Calculated properties

When KTlIn2Ta3WO12 (P-1, #2) is calculated with r2SCAN meta-GGA, the bulk modulus is 146 GPa. We ran r²SCAN+rVV10 on MnIn23As8Se23Br (Cm, #8) and found that its formation energy is -0.58 eV/atom. We ran r2SCAN meta-GGA on a (001)-oriented surface of CaCo2Si2 (I4/mmm, #139) (spin-unpolarized) and found that its work function is 1.93 eV. We ran r²SCAN+rVV10 on TlF3·H2O (C2/m, #12) and found that its net magnetic moment is 0.00 μB/atom. When In(SeO4)(OH) (P-1, #2) (start: r²SCAN) is calculated with G0W0 from r²SCAN, the least direct gap by G0W0 from r2SCAN is 6.08 eV and the excess of the least direct gap over the band gap by G0W0 from r2SCAN is 0.00 eV. When Mn2CoAu (P4/nmm, #129) is calculated with r2SCAN meta-GGA, the volume is 14.1 Å³/atom. When Li4PtAg4Sn3 (P31m, #157) (slab: large) is calculated with RPBE, the adsorption energy of H by RPBE is 0.16 eV, the adsorption energy of S by RPBE is -1.14 eV and the adsorption energy of H less that of S by RPBE is 1.29 eV. We ran r2SCAN meta-GGA on a (130)-oriented surface of BaLu2O4 (Cmcm, #63) and found that its surface energy is 0.80 J/m2. When Ca4Ir6O19 (I23, #197) is calculated with r2SCAN meta-GGA, the shear modulus is 35 GPa and the Young's modulus is 93 GPa. When the (11-22) surface of Hf5Sb3As (P63/mcm) is calculated with r2SCAN meta-GGA, the work function is 3.93 eV. We ran r2SCAN meta-GGA on a (110)-oriented surface of TlAg16Ga7B8O32 (I-4, #82) (remark: perhaps lowered by a distortion) and found that its surface energy is 0.75 J/m2. We ran HSE06 hybrid DFT on Cs2Ga2TeSe3 (P1, #1) and found that its calculated least direct gap is 3.30 eV and its calculated band gap with spin-orbit coupling is 2.93 eV.